DFT results

r2SCAN predicts that the (Ca_Sr + Sr_Ca) defect complex in Sr₅CaO₆ (C2/m) (charge: 0) has an energy to exchange two nearby atoms of 0.01 eV. r2SCAN+rVV10 predicts that the (Br_O + O_Br) defect complex in gadolinium oxide bromide (GdOBr) (P4/nmm) (charge: 0) has an energy to exchange two nearby atoms of 6.40 eV. r2SCAN predicts that the (Ru_Ti + Ti_Ru) defect complex in B2 TiRu (Pm3̄m) (charge: 0) has an energy to exchange two nearby atoms of 3.73 eV. r2SCAN+rVV10 gives the (Pt_Te + Te_Pt) defect complex in Pt₂Te₃ (R3̄m) (charge: 0) an energy to exchange two nearby atoms of 2.49 eV. r2SCAN gives the (Ag_Zn + Zn_Ag) defect complex in wurtzite-stannite Ag₂ZnGeS₄ (charge: 0) an energy to exchange two nearby atoms of 0.44 eV. r2SCAN predicts that As and Ti on each other's sites in NiAs-type TiAs (P63/mmc) (charge: 0) has an energy to exchange two nearby atoms of 7.43 eV. r2SCAN predicts that the (Ni_Sc + Sc_Ni) defect complex in ScNi₅ (P6/mmm) (charge: 0) has an energy to exchange two nearby atoms of 2.18 eV. r2SCAN predicts that the (Ca_Sr + Sr_Ca) defect complex in Sr₂CaZn (P4/mmm) (charge: 0) has an energy to exchange two nearby atoms of 0.04 eV. r2SCAN gives the (Co_Si + Si_Co) defect complex in fluorite-type cobalt disilicide (Fm3̄m) (charge: 0) an energy to exchange two nearby atoms of 2.63 eV. r2SCAN predicts that the (Ca_Cu + Cu_Ca) defect complex in CaCu₂O₃ (Pmmn) (charge: 0) has an energy to exchange two nearby atoms of 1.37 eV. r2SCAN gives the (Pd_Sr + Sr_Pd) defect complex in Sr₂PdO₃ (Immm) (charge: 0) (remark: ends as another defect, in which an exchanged atom lies far from the site that it was given) an energy to exchange two nearby atoms of 4.55 eV. r2SCAN predicts that Ga and In on each other's sites in In3GaO6 (Ia-3) (charge: 0) has an energy to exchange two nearby atoms of -0.02 eV.